| formula | space group | case | method | remark | result |
|---|---|---|---|---|---|
| Ti3Ni | Imm2 | Pt substituting for Ni, 1 in 9 | r²SCAN | - | electronic DOS in a window of about ±0.4 eV centered on the Fermi energy 1.097 states/eV per atom |
| cubic Nb6RuAu | No. 200 | neutral Ru vacancy (V_Ru), 32-atom cell, from the pure elements | PET-OMat-S (machine-learned potential) | - | defect formation enthalpy ΔH_f 3.43 eV |
| L12 Fe3Pt | Pm-3m | (311) surface, 5.5 Å film | GGA-PBEsol | - | magnetization M 2.26 μ_B/atom |
| trigonal Cu2Al3 | No. 164 | substitutional Ni impurity at the Al site (Ni_Al) (11-fold site), 1 in 18 | SCAN | doubtful: it includes the strain energy of another functional's geometry | substitution energy -0.80 eV |